{"compound": "ScMgZrPd", "space_group": "P4mm", "method": "DFT (r2SCAN)", "unscreened free-carrier plasma energy ħω_p [eV]": 3.68, "lowest principal unscreened plasma frequency [eV]": 3.62, "lowest plasmon frequency [eV]": 13.37, "plasmonic quality factor −ε_1/ε_2 at 633 nm": 0.44, "solar energy absorption of an opaque layer [%]": 37, "luminous transmittance T_lum for a 10 nm thin film [%]": 26}
{"compound": "Pd2RhY3", "space_group": "Cmmm, orthorhombic", "method": "DFT (r2SCAN)", "unscreened free-carrier plasma energy ħω_p [eV]": 5.58, "lowest principal unscreened plasma frequency [eV]": 5.49, "lowest plasmon frequency [eV]": 11.18, "plasmonic quality factor −ε_1/ε_2 at 633 nm": 0.59, "solar energy absorption of an opaque layer [%]": 39, "luminous transmittance T_lum for a 10 nm thin film [%]": 45}
{"compound": "Be3Pt2Pd", "space_group": "P-3m1, trigonal", "method": "DFT (r2SCAN)", "unscreened free-carrier plasma energy ħω_p [eV]": 6.71, "lowest principal unscreened plasma frequency [eV]": 6.62, "lowest plasmon frequency [eV]": 22.83, "plasmonic quality factor −ε_1/ε_2 at 633 nm": 0.38, "solar energy absorption of an opaque layer [%]": 35, "luminous transmittance T_lum for a 10 nm thin film [%]": 34}
{"compound": "Sr2Pt4Al3", "space_group": "Cmce", "method": "DFT (r2SCAN)", "unscreened free-carrier plasma energy ħω_p [eV]": 3.57, "lowest principal unscreened plasma frequency [eV]": 3.23, "lowest plasmon frequency [eV]": 14.41, "plasmonic quality factor −ε_1/ε_2 at 633 nm": 0.45, "solar energy absorption of an opaque layer [%]": 39, "luminous transmittance T_lum for a 10 nm thin film [%]": 34}
{"compound": "Ga2Mn5Si", "space_group": "I4/mmm, tetragonal", "method": "DFT (r2SCAN)", "unscreened free-carrier plasma energy ħω_p [eV]": 4.27, "lowest principal unscreened plasma frequency [eV]": 3.92, "lowest plasmon frequency [eV]": 17.89, "solar energy absorption of an opaque layer [%]": 45, "luminous transmittance T_lum for a 10 nm thin film [%]": 21, "energy width ΔE of the hyperbolic window [eV]": 0.00}
{"compound": "Al4Ag3Ba2Ge", "space_group": "P-4m2, tetragonal", "method": "DFT (r2SCAN)", "unscreened free-carrier plasma energy ħω_p [eV]": 3.97, "lowest principal unscreened plasma frequency [eV]": 2.47, "lowest plasmon frequency [eV]": 11.19, "plasmonic quality factor −ε_1/ε_2 at 633 nm": 0.55, "solar energy absorption of an opaque layer [%]": 37, "luminous transmittance T_lum for a 10 nm thin film [%]": 32}
{"compound": "Al5Rh6Hf", "space_group": "Cmmm, orthorhombic", "method": "DFT (r2SCAN)", "unscreened free-carrier plasma energy ħω_p [eV]": 3.83, "lowest principal unscreened plasma frequency [eV]": 3.05, "lowest plasmon frequency [eV]": 19.72, "solar energy absorption of an opaque layer [%]": 49, "luminous transmittance T_lum for a 10 nm thin film [%]": 31, "energy width ΔE of the hyperbolic window [eV]": 0.00}
{"compound": "Hf4O", "space_group": "Fdd2, orthorhombic", "method": "DFT (r2SCAN)", "unscreened free-carrier plasma energy ħω_p [eV]": 3.04, "lowest principal unscreened plasma frequency [eV]": 2.41, "lowest plasmon frequency [eV]": 15.43, "solar energy absorption of an opaque layer [%]": 46, "luminous transmittance T_lum for a 10 nm thin film [%]": 21, "energy width ΔE of the hyperbolic window [eV]": 0.00}